First-principles data

We ran optB88-vdW//rev-vdW-DF2 on the reaction MoCp(CO)(NO)* → MoCp(CO)* + NO* on Mo(111) (remark: the same calculation in rev-vdW-DF2 missed its lab check; the saddle has no imaginary mode on a rigid slab) and found that its reaction barrier measured from the adsorbed reactant is 0.38 eV.

When breakdown of RuH(PF2)2(PF3)2 already adsorbed on ruthenium (0001) into RuH(PF2)2(PF3)* and PF3* is calculated with r²SCAN+rVV10//rev-vdW-DF2 (remark: the same calculation in rev-vdW-DF2 missed its lab check; a bond is so stretched that an adsorbate may be little more than its pieces; the barrier may be far too high, as the path may not begin at the reactant's lowest pose; the path may not begin at the reactant's pose), the reaction barrier measured from the adsorbed reactant is 0.51 eV.

We ran r²SCAN+rVV10//rev-vdW-DF2 on the reaction Sc(Me-amd)3* → Sc(Me-amd)2* + Me-amd* on Al/Sc-terminated Al3Sc(111) (Me-amd: N,N'-dimethylacetamidinate) (remark: the same calculation in rev-vdW-DF2 missed its lab check) and found that its reaction barrier measured from the adsorbed reactant is 0.21 eV and its energy of the activated complex relative to the reactant in the gas phase is -2.53 eV.

We ran RPBE//rev-vdW-DF2 on the step c-[CH(O)CH2CH2CHCHCH](ad) → chd(ad) + O(ad) on the (110) facet of W (chd: 1,3-cyclohexadiene) and found that its reaction barrier measured from the adsorbed reactant is 0.33 eV.

When the reaction RhCp(CO)2* → Rh(cyclo[CCHCHCHCH])(CO)2* + H* on Rh(111) precovered with 5.7 CO per nm² (surface cell area 1.57 nm²) is calculated with RPBE//rev-vdW-DF2 (remark: the barrier may be too high, as the path starts above the reactants' lowest state), the reaction barrier measured from the adsorbed reactant is 1.42 eV, the activation energy of the reverse reaction from the separately adsorbed products is 1.15 eV and the energy of the activated complex relative to the reactant in the gas phase is 0.31 eV.

We ran optB88-vdW//rev-vdW-DF2 on CH3C(CH)NCHCHNC(CH)CH3(ads) → CH3C(CH)NCHCHN(ads) + CH3CCH(ads) on mixed-terminated (Al/Ni) NiAl(110) (remark: the same calculation in rev-vdW-DF2 missed its lab check) and found that its reaction barrier measured from the adsorbed reactant is 1.44 eV.

When NC(O)O* → CO2* + N* on Cu(111) is calculated with RPBE//rev-vdW-DF2, the reaction barrier measured from the adsorbed reactant is 0.43 eV.

We ran r²SCAN+rVV10//rev-vdW-DF2 on the reaction Ru(acac)3* → Ru(acac)2* + acac* on Al-terminated RuAl(100) precovered with 1.2 acac per nm² (1.61 nm² cell, acac: acetylacetonate) (remark: the same calculation in rev-vdW-DF2 missed its lab check on clean surfaces' barriers; the path may rise further; only an estimate, as no saddle converged) and found that its reaction barrier measured from the adsorbed reactant is 0.03 eV.

When the reaction Al(N(CH3)2)(Cp)* → Al(Cp)* + N(CH3)2* on Al-terminated γ-TiAl(110) is calculated with RPBE//rev-vdW-DF2, the reaction barrier measured from the adsorbed reactant is 0.84 eV.

When the reaction Cu(CF3C(O)CC(CF3)O)(vtms)* → Cu(vtms)* + CF3C(O)CC(CF3)O* on Al-terminated θ-CuAl2(001) (vtms: vinyltrimethylsilane, SiC5H12) is calculated with r²SCAN+rVV10//rev-vdW-DF2 (remark: the same calculation in rev-vdW-DF2 missed its lab check), the reaction barrier measured from the adsorbed reactant is 0.73 eV.

We ran r²SCAN+rVV10//rev-vdW-DF2 on the reaction cyclo[CH(SiH3)CHCHCHCH]* → cyclo[CH(SiH2)CHCHCHCH]* + H* on Si-terminated C49-TiSi2(021) (axes a < c < b) (remark: the same calculation in rev-vdW-DF2 missed its lab check) and found that its reaction barrier measured from the adsorbed reactant is 0.52 eV and its energy of the activated complex relative to the reactant in the gas phase is -1.46 eV.

When the reaction cyclo[CH(SiH3)CHCHCHCH]* → cyclo[CH(SiH2)CHCHCHCH]* + H* on Si-terminated hexagonal MoSi2(10-11) is calculated with rev-vdW-DF2 (remark: this method missed its lab check; the saddle is mainly another motion than the bond's breaking), the reaction barrier measured from the adsorbed reactant is 0.57 eV and the energy of the activated complex relative to the reactant in the gas phase is -0.62 eV.

When loss of one Cl atom from adsorbed SiHCl to the surface, forming SiH* and Cl*, on Si-terminated NbSi2(10-12) is calculated with rev-vdW-DF2 (remark: this method missed its lab check; the saddle is mainly another motion than the bond's breaking), the reaction barrier measured from the adsorbed reactant is 0.37 eV.

We ran RPBE//rev-vdW-DF2 on the reaction Ru(dmbd)(CO)* → Ru(CO)* + dmbd* on Ru/Si-terminated CsCl-type RuSi(110) (dmbd: 2,3-dimethylbutadiene) and found that its reaction barrier measured from the adsorbed reactant is 2.02 eV.

We ran optB88-vdW//rev-vdW-DF2 on NO_ads → N_ads + O_ads on CoAl(110), Al/Co-terminated (remark: the same calculation in rev-vdW-DF2 missed its lab check) and found that its reaction barrier measured from the adsorbed reactant is 0.23 eV.

When CCHCHO* → CCHCO* + H* on Ir(111) is calculated with r²SCAN+rVV10//rev-vdW-DF2 (remark: the same calculation in rev-vdW-DF2 missed its lab check), the reaction barrier measured from the adsorbed reactant is 0.68 eV.

When the reaction Si3H8* → SiH3SiH2SiH2* + H* on Sc/Si-terminated ScSi(010) (axes c < a < b) is calculated with r²SCAN+rVV10//rev-vdW-DF2 (remark: the same calculation in rev-vdW-DF2 missed its lab check; it probably has a faster way to split), the reaction barrier measured from the adsorbed reactant is 0.13 eV and the energy of the activated complex relative to the reactant in the gas phase is -2.23 eV.

When the dissociation of adsorbed CH2CHCC into adsorbed CHCHCC and H on the Al/Ir-terminated IrAl(110) surface is calculated with rev-vdW-DF2 (remark: this method missed its lab check), the reaction barrier measured from the adsorbed reactant is 0.44 eV.

When the formation of SiH2N(C(CH3)(NCH(CH3)2))(CH(CH3)2)* and H* from SiH3N(C(CH3)(NCH(CH3)2))(CH(CH3)2)* on the CoSi(100) surface terminated by Co and Si atoms is calculated with RPBE//rev-vdW-DF2 (remark: it probably has a faster way to split), the reaction barrier measured from the adsorbed reactant is 0.27 eV and the energy of the activated complex relative to the reactant in the gas phase is 0.03 eV.

When the reaction SiCl3I* → SiCl3* + I* on Si-terminated NiSi2(111) is calculated with optB88-vdW//rev-vdW-DF2 (remark: the same calculation in rev-vdW-DF2 missed its lab check), the reaction barrier measured from the adsorbed reactant is 0.44 eV and the energy of the activated complex relative to the reactant in the gas phase is -0.18 eV.

We ran r²SCAN+rVV10//rev-vdW-DF2 on the reaction Ti(N(CH3)2)Cl* → TiCl* + N(CH3)2* on Al-terminated Al3Ti(110) (remark: the same calculation in rev-vdW-DF2 missed its lab check; may include the slab's own magnetism; the program warned about an electronic state) and found that its reaction barrier measured from the adsorbed reactant is 0.95 eV.

We ran r²SCAN+rVV10//rev-vdW-DF2 on COH* dissociation into OH* and C* on the Ni/Si-terminated NiSi(111) surface (remark: the same calculation in rev-vdW-DF2 missed its lab check) and found that its reaction barrier measured from the adsorbed reactant is 0.23 eV.

When the loss of the I ligand (Al(acac)I* → Al(acac)* + I*) over Al/Rh-terminated RhAl(110) (acac: acetylacetonate) is calculated with r²SCAN+rVV10//rev-vdW-DF2 (remark: the same calculation in rev-vdW-DF2 missed its lab check; a pose with a barely broken bond is lower; an earlier saddle may be higher; the top lies below the separated reactants or products), the reaction barrier measured from the adsorbed reactant is -0.07 eV.

When CH2C* dissociation into CH2* and C* on the Si-terminated Mo5Si3(110) surface is calculated with r²SCAN+rVV10//rev-vdW-DF2 (remark: the same calculation in rev-vdW-DF2 missed its lab check; the barrier may be too low, as DFT didn't follow the whole path), the reaction barrier measured from the adsorbed reactant is 1.75 eV.

When the dissociation of adsorbed NH into H and N adatoms on Si-terminated PtSi(011) (lattice constants b < a < c) is calculated with rev-vdW-DF2 (remark: this method missed its lab check; the surface itself rearranges), the reaction barrier measured from the adsorbed reactant is 1.82 eV.

When the reaction CH3CC* → CH2CC* + H* on Al-terminated Al3Ta(110) is calculated with r²SCAN+rVV10//rev-vdW-DF2 (remark: the same calculation in rev-vdW-DF2 missed its lab check), the reaction barrier measured from the adsorbed reactant is 1.47 eV.

When the reaction Ni(dmap)2* → Ni(CH3N(CH2)CH2CH(CH3)O)(dmap)* + H* on Ni-terminated δ-Ni2Si(100) (axes b < a < c) (dmap: 1-dimethylamino-2-propoxide) is calculated with RPBE//rev-vdW-DF2, the reaction barrier measured from the adsorbed reactant is 1.22 eV and the energy of the activated complex relative to the reactant in the gas phase is 0.85 eV.

When BHF* → BF* + H* on Pt(111) is calculated with rev-vdW-DF2 (remark: this method missed its lab check; the saddle is mainly another motion than the bond's breaking), the reaction barrier measured from the adsorbed reactant is 0.05 eV.

When the reaction SiH3N(CH3)2* → N(CH3)2* + SiH3* on Si-terminated Mo3Si(110) is calculated with r²SCAN+rVV10//rev-vdW-DF2 (remark: the same calculation in rev-vdW-DF2 missed its lab check; the barrier may be too low, as DFT didn't follow the whole path), the reaction barrier measured from the adsorbed reactant is 1.66 eV and the energy of the activated complex relative to the reactant in the gas phase is -0.80 eV.

When TaCl* + NH3* formation from Ta(NH3)Cl* on the (10-11) plane of ε-TaN with a terminating N layer is calculated with optB88-vdW//rev-vdW-DF2 (remark: the same calculation in rev-vdW-DF2 missed its lab check), the reaction barrier measured from the adsorbed reactant is 0.52 eV.